| Crystal | Space group | Method | Largest atom-resolved magnetic moment [μB] | μ_0M_s [T] | Energy of the lowest non-ferromagnetic order relative to the ferromagnetic state [meV per magnetic atom] |
|---|---|---|---|---|---|
| strontium gadolinium molybdenum oxide (Sr$_2$GdMoO$_6$) | #14 | r2SCAN+U | 6.82 | 0.00 | -3 |